PBE+D3(BJ) run on hafnium(IV) chloride (HfCl₄) [P2/c] finished: calculated band gap = 3.89 eV
DFT (LDA) run on γ-Si3N4 [Fd-3m] finished: calculated band gap = 3.31 eV; vs lab value: band gap = 4.8 eV (c (cubic))